Simulation summary

Formula & Symmetry & System & Method & Electronic DOS in a window of about ±0.2 eV centered on the Fermi energy [states/eV per atom] \\
\hline
AgCu$_{5}$Sn$_{2}$ & Pm & (010) biaxial strain, ε = +2% & LDA & 0.281 \\